Within r2SCAN, monoclinic Y$_{4}$As$_{2}$PSe (P2/m, #10) is found to have a CIE L* of 61, a colour parameter a* of -1, a colour coordinate b* of -5 and a C* of 5.
Within r2SCAN, W2Ru5ZnB2 (P4/mbm) is found to have a CIE L* of 78, a colour parameter a* of 0.00, a colour coordinate b* of -1 and a C* of 1.
Within r2SCAN, Pt2CuGa3 (R-3c) is found to have a CIE L* of 82, a colour parameter a* of 0.00, a colour coordinate b* of 11 and a C* of 11.
tetragonal Sr$_{4}$Mg$_{3}$In (P4/mmm, #123) was studied in r2SCAN, where its CIE L* equals 82, its colour parameter a* equals -4, its colour coordinate b* equals 3 and its C* equals 5.
Within r2SCAN, cubic TaMn (Pm$\bar{3}$m, #221) is found to have a CIE L* of 81, a colour parameter a* of -1, a colour coordinate b* of -1 and a C* of 1.
Within r2SCAN, Pd6AgZn (P4/mmm) is found to have a CIE L* of 83, a colour parameter a* of 2, a colour coordinate b* of 1 and a C* of 2.
Within r2SCAN, SrPt2Zn2 (I4/mmm) is found to have a CIE L* of 84, a colour parameter a* of 1, a colour coordinate b* of 11 and a C* of 12.
Within r2SCAN, tetragonal Zr$_{2}$TaMn (P4mm, #99) is found to have a CIE L* of 80, a colour parameter a* of 1, a colour coordinate b* of 1 and a C* of 1.
Within r2SCAN, cubic Nb$_{6}$AlSb (Pm$\bar{3}$, #200) is found to have a CIE L* of 80, a colour parameter a* of 2, a colour coordinate b* of 0.00 and a C* of 2.
Zr6Rh5Zn (Immm) was studied in r2SCAN, where its CIE L* equals 76, its colour parameter a* equals 5, its colour coordinate b* equals 11 and its C* equals 12.
Within r2SCAN+rVV10, SrAu3Sb (Cmcm) is found to have a CIE L* of 79, a colour parameter a* of 5, a colour coordinate b* of 3 and a C* of 6.
Within r2SCAN, orthorhombic Ba$_{2}$Rh$_{2}$Cu (Immm, #71) is found to have a CIE L* of 75, a colour parameter a* of 1, a colour coordinate b* of 2 and a C* of 2.
tetragonal ordered YIn$_{0.5}$Al$_{0.5}$ (P4/mmm, #123) was studied in r2SCAN, where its CIE L* equals 82, its colour parameter a* equals 1, its colour coordinate b* equals 0.00 and its C* equals 1.
Within r2SCAN, orthorhombic Mg$_{6}$ZnGa$_{5}$ (Cmmm, #65) is found to have a CIE L* of 87, a colour parameter a* of 5, a colour coordinate b* of -5 and a C* of 7.
Within r2SCAN, Sc2AsSe (R-3m) is found to have a CIE L* of 60, a colour parameter a* of -1, a colour coordinate b* of -6 and a C* of 6.
orthorhombic SrAg$_{2}$ZnAl (Imm2, #44) was studied in r2SCAN, where its CIE L* equals 90, its colour parameter a* equals -2, its colour coordinate b* equals 4 and its C* equals 5.
tetragonal CaCo$_{2}$Si$_{2}$ (I4/mmm, #139) was studied in r2SCAN, where its CIE L* equals 69, its colour parameter a* equals 12, its colour coordinate b* equals -4 and its C* equals 13.
orthorhombic Ba$_{2}$Mg$_{5}$In$_{5}$ (Pmmm, #47) was studied in r2SCAN, where its CIE L* equals 84, its colour parameter a* equals 2, its colour coordinate b* equals 1 and its C* equals 2.
Within r2SCAN, orthorhombic Ni$_{3}$Si$_{2}$ (Fdd2, #43) is found to have a CIE L* of 77, a colour parameter a* of 2, a colour coordinate b* of 2 and a C* of 3.
Within r2SCAN, monoclinic YMg$_{2}$Ga$_{4}$ (C2/c, #15) is found to have a CIE L* of 80, a colour parameter a* of 1, a colour coordinate b* of -2 and a C* of 2.
Within r2SCAN, Mg3Pd4Sn2 (P-3m1) is found to have a CIE L* of 67, a colour parameter a* of 10, a colour coordinate b* of -3 and a C* of 11.
rhombohedral Ag$_{3}$Al$_{4}$ (R$\bar{3}$m, #166) was studied in r2SCAN, where its CIE L* equals 91, its colour parameter a* equals 0.00, its colour coordinate b* equals -1 and its C* equals 1.
Within r2SCAN, orthorhombic Y$_{2}$Cu$_{2}$Sn$_{3}$ (Cmcm, #63) is found to have a CIE L* of 78, a colour parameter a* of 1, a colour coordinate b* of 1 and a C* of 2.
hexagonal Ba$_{2}$Cu$_{6}$P$_{3}$ (P$\bar{6}$2m, #189) was studied in r2SCAN, where its CIE L* equals 70, its colour parameter a* equals 4, its colour coordinate b* equals -4 and its C* equals 6.
Within r2SCAN, hexagonal Ag$_{3}$Bi (P6$_{3}$/mmc, #194) is found to have a CIE L* of 84, a colour parameter a* of 2, a colour coordinate b* of 3 and a C* of 4.
Within r2SCAN, hexagonal Hf$_{2}$CP (P6$_{3}$/mmc, #194) is found to have a CIE L* of 70, a colour parameter a* of 4, a colour coordinate b* of -1 and a C* of 4.
tetragonal Sr$_{2}$IrSnN (P4/mmm, #123) was studied in r2SCAN, where its CIE L* equals 75, its colour parameter a* equals 14, its colour coordinate b* equals 9 and its C* equals 17.
monoclinic Mg$_{8}$Pd$_{2}$In (C2/m, #12) was studied in r2SCAN, where its CIE L* equals 93, its colour parameter a* equals -1, its colour coordinate b* equals 0.00 and its C* equals 1.
Sc2Hf2C3 (C2/m) was studied in r2SCAN, where its CIE L* equals 69, its colour parameter a* equals 0.00, its colour coordinate b* equals 5 and its C* equals 5.
CaPd2Ga3 (P6/mmm) was studied in r2SCAN, where its CIE L* equals 83, its colour parameter a* equals 1, its colour coordinate b* equals 4 and its C* equals 4.
hexagonal Y$_{3}$PtGa$_{3}$Si$_{2}$ (P$\bar{6}$2m, #189) was studied in r2SCAN, where its CIE L* equals 77, its colour parameter a* equals 3, its colour coordinate b* equals -4 and its C* equals 5.
tetragonal ErZrSb (I4/mmm, #139) was studied in r2SCAN, where its CIE L* equals 71, its colour parameter a* equals 0.00, its colour coordinate b* equals 0.00 and its C* equals 0.00.